Computed values

crystal & symmetry & system & theory & remark & E_surf [J/m²] \\
\hline
Ni3Pt2Co (010) surface & Cm & 5.3 Å film & HISS & doubtful: it includes the strain energy of another functional's geometry & 1.79 \\